Computed values

compound; system; functional; remark; Y 3d core-level shift with respect to Y_Hf in the -1 charge state [eV]
m-HfO2; Y-Mg pair (Y_Hf–Mg_Hf), charge -1, atom: Y with 7 O at 2.17 to 2.85 Å, part of the defect; HSE06 ΔSCF on r2SCAN geometries; such values missed their lab check, which had only other elements; 0.36